ωB97X-D3(BJ) gives gaseous GaF3(OMe2) (name: (dimethyl ether)trifluorogallium) a Ga partial atomic charge (Hirshfeld) of 0.63 e, a Hirshfeld partial charge on each fluorine atom of -0.33 e and a Hirshfeld charge on the dimethyl ether ligand of 0.33 e. ωB97X-D3(BJ) gives gaseous GaMe(OEt)⁺ (singlet, cation of: ethoxo(methyl)gallium) a Ga partial atomic charge (Hirshfeld) of 0.87 e, a methyl ligand Hirshfeld charge q(Me) of 0.11 e and a Hirshfeld charge of the OEt ligand of 0.02 e. ωB97X-D3(BJ) predicts that gaseous Ga(SiH3)2 (name: bis(silyl)gallium) has a Ga partial atomic charge (Hirshfeld) of 0.17 e, a Hirshfeld charge on each silyl ligand of -0.09 e, a Hirshfeld spin population on the Ga atom of 0.70 and a Hirshfeld spin population on each silyl ligand of 0.15. ωB97X-D3(BJ) gives gaseous GaF3 (name: gallium trifluoride) a Ga partial atomic charge (Hirshfeld) of 0.83 e and a Hirshfeld partial charge on each fluorine atom of -0.28 e. ωB97X-D3(BJ) gives gaseous GaMe3(NH3)⁺ (doublet, cation of: amminetrimethylgallium) a Ga partial atomic charge (Hirshfeld) of 0.54 e, a least positive methyl ligand charge (Hirshfeld) of -0.06 e, a most positive Hirshfeld ligand charge q(CH3) of 0.22 e, a Hirshfeld charge on the NH3 ligand of 0.37 e, a Hirshfeld spin population on the Ga atom of 0.13 and a min. Hirshfeld spin on one Me ligand of 0.05. ωB97X-D3(BJ) gives gaseous GaCl2(OSiH3) (name: dichloro(siloxo)gallium) a Ga partial atomic charge (Hirshfeld) of 0.61 e, a Hirshfeld partial charge on each chlorine atom of -0.18 e and a Hirshfeld charge on the siloxo ligand of -0.26 e. ωB97X-D3(BJ) predicts that gaseous GaCl2(StBu)⁺ (doublet, cation of: (tert-butanethiolato)dichlorogallium) has a Ga partial atomic charge (Hirshfeld) of 0.54 e, a Hirshfeld partial charge on each chlorine atom of -0.09 e, a Hirshfeld charge on the tert-butanethiolato ligand of 0.65 e, a Hirshfeld spin population on the Ga atom of 0.03, a Hirshfeld spin population on each Cl atom of 0.01 and a Hirshfeld spin population on the tert-butanethiolato ligand of 0.95. ωB97X-D3(BJ) gives gaseous Ga(OH)3 (name: trihydroxogallium) a Ga partial atomic charge (Hirshfeld) of 0.69 e and a charge on each hydroxyl ligand (Hirshfeld) of -0.23 e. ωB97X-D3(BJ) predicts that gaseous GaMe3⁺ (doublet, cation of: trimethylgallium (TMGa)) has a Ga partial atomic charge (Hirshfeld) of 0.70 e, a least positive methyl ligand charge (Hirshfeld) of 0.02 e, a most positive Hirshfeld ligand charge q(CH3) of 0.26 e, a Hirshfeld spin population on the Ga atom of 0.15, a min. Hirshfeld spin on one Me ligand of 0.06 and a highest Hirshfeld spin density on any one methyl ligand of 0.74. ωB97X-D3(BJ) predicts that gaseous GaMeBr⁻ (singlet, anion of: bromo(methyl)gallium) has a Ga partial atomic charge (Hirshfeld) of -0.12 e, a methyl ligand Hirshfeld charge q(Me) of -0.38 e and a Br partial atomic charge (Hirshfeld) of -0.50 e. ωB97X-D3(BJ) predicts that gaseous GaCl2(SMe)⁻ (doublet, anion of: dichloro(methanethiolato)gallium) has a Ga partial atomic charge (Hirshfeld) of 0.12 e, a Hirshfeld partial charge on each chlorine atom of -0.39 e, a Hirshfeld charge on the methanethiolato ligand of -0.35 e, a Hirshfeld spin population on the Ga atom of 0.65, a lowest Hirshfeld atomic spin density among the Cl atoms of 0.09 and a maximum Hirshfeld atomic spin population for Cl of 0.10. ωB97X-D3(BJ) gives gaseous GaCl3(CO) (name: carbonyltrichlorogallium) a Ga partial atomic charge (Hirshfeld) of 0.44 e, a Hirshfeld partial charge on each chlorine atom of -0.21 e and a Hirshfeld charge of the carbonyl ligand of 0.19 e. ωB97X-D3(BJ) gives gaseous GaH2(OMe)⁻ (doublet, anion of: dihydrido(methoxo)gallium) a Ga partial atomic charge (Hirshfeld) of -0.09 e, a net Hirshfeld charge on each monatomic H ligand of the central Ga of -0.21 e, a Hirshfeld (stockholder) charge of coordinated methoxide of -0.48 e, a Hirshfeld spin population on the Ga atom of 0.78, a lowest Hirshfeld spin on a single terminal H at the Ga centre of 0.06 and a maximum integrated Hirshfeld spin density on one terminal H atom directly bound to the central Ga of 0.07. ωB97X-D3(BJ) gives gaseous GaH3(OH2)⁺ (doublet, cation of: aquatrihydridogallium) a Ga partial atomic charge (Hirshfeld) of 0.59 e, a lowest partial atomic charge (Hirshfeld) on a lone hydrogen attached to the central gallium of -0.04 e, a highest Hirshfeld atomic charge of a terminal hydrogen bound to the central gallium of 0.04 e, a Hirshfeld charge on the aqua ligand of 0.36 e, a Hirshfeld spin population on the Ga atom of 0.31 and a lowest Hirshfeld spin on a single terminal H at the Ga centre of -0.01. ωB97X-D3(BJ) predicts that gaseous GaBr3(thf) (name: tribromo(tetrahydrofuran)gallium) has a Ga partial atomic charge (Hirshfeld) of 0.36 e, a minimum Hirshfeld charge on a single Br atom of -0.22 e, a highest net charge on an individual bromine atom from Hirshfeld population analysis of -0.21 e and a Hirshfeld charge on the tetrahydrofuran ligand of 0.29 e. ωB97X-D3(BJ) predicts that gaseous Ga(NEt2)2 (name: bis(diethylamido)gallium) has a Ga partial atomic charge (Hirshfeld) of 0.32 e, a Hirshfeld charge on each diethylamido ligand of -0.16 e, a Hirshfeld spin population on the Ga atom of 0.64 and a Hirshfeld spin population on each diethylamido ligand of 0.18. ωB97X-D3(BJ) predicts that gaseous GaHI⁺ (singlet, cation of: hydridoiodogallium) has a Ga partial atomic charge (Hirshfeld) of 0.77 e, a H partial atomic charge (Hirshfeld) of 0.02 e and an I partial atomic charge (Hirshfeld) of 0.21 e. ωB97X-D3(BJ) gives gaseous GaMe(OSiMe3)⁺ (singlet, cation of: methyl(trimethylsiloxo)gallium) a Ga partial atomic charge (Hirshfeld) of 0.91 e, a methyl ligand Hirshfeld charge q(Me) of 0.11 e and a Hirshfeld charge on the trimethylsiloxo ligand of -0.02 e. ωB97X-D3(BJ) predicts that gaseous GaCl2(OiPr)⁺ (doublet, cation of: dichloro(isopropoxo)gallium) (remark: the ion is at best metastable) has a Ga partial atomic charge (Hirshfeld) of 0.65 e, a Hirshfeld partial charge on each chlorine atom of -0.07 e, a q<sub>Hirshfeld</sub>(OiPr) of 0.49 e, a Hirshfeld spin population on the Ga atom of 0.01, a Hirshfeld spin population on each Cl atom of 0.01 and an integrated Hirshfeld spin density on the isopropoxy group of 0.97. ωB97X-D3(BJ) gives gaseous GaH2(OH)⁻ (doublet, anion of: dihydrido(hydroxo)gallium) a Ga partial atomic charge (Hirshfeld) of -0.15 e, a lowest partial atomic charge (Hirshfeld) on a lone hydrogen attached to the central gallium of -0.23 e, a highest Hirshfeld atomic charge of a terminal hydrogen bound to the central gallium of -0.21 e, a net Hirshfeld charge of the hydroxide ligand of -0.40 e, a Hirshfeld spin population on the Ga atom of 0.79 and a lowest Hirshfeld spin on a single terminal H at the Ga centre of 0.06. ωB97X-D3(BJ) gives gaseous GaMeI⁺ (singlet, cation of: iodo(methyl)gallium) a Ga partial atomic charge (Hirshfeld) of 0.73 e, a methyl ligand Hirshfeld charge q(Me) of 0.10 e and an I partial atomic charge (Hirshfeld) of 0.17 e. ωB97X-D3(BJ) predicts that gaseous GaEtCl (name: chloro(ethyl)gallium) has a Ga partial atomic charge (Hirshfeld) of 0.35 e, a sum of Hirshfeld atomic charges over the CH2CH3 ligand of -0.10 e, a Cl partial atomic charge (Hirshfeld) of -0.26 e, a Hirshfeld spin population on the Ga atom of 0.67, a net Hirshfeld spin population (α − β) on CH2CH3 of 0.24 and a Hirshfeld spin population on the Cl atom of 0.09.